Computed values

At the r2SCAN meta-GGA level, Pd7Cd (space group Fm-3m) (+2.4% [110] uniaxial strain) shows a wavenumber of the lowest-lying optical phonon at the Brillouin zone centre (negative if imaginary) of 80.61 cm-1.
According to PET-OMat-S (machine-learned potential), HfPdCuSn2 (space group I-4m2) (remark: doubtful: the cell is unstable against strain in DFT) has an elastic stiffness c11 of 96.92 GPa, an elastic stiffness c12 of 118.0 GPa, an elastic stiffness c13 of 97.00 GPa, an elastic stiffness c33 of 124.4 GPa and an elastic stiffness c44 of 18.02 GPa.
At the DFT (PBEsol) level, ScInAl2N4 (space group P-4m2) (biaxially strained by +0.8% in the (001) plane) shows a strain energy of 0.854 meV per atom and a direction-averaged in-plane stress σ_ip (positive for tension) of 1.376 GPa.
According to PET-OMat-S (machine-learned potential), CaB2GeO6 (space group R-3) (remark: without LO-TO splitting) has a highest Γ-point phonon frequency of 1200 cm-1.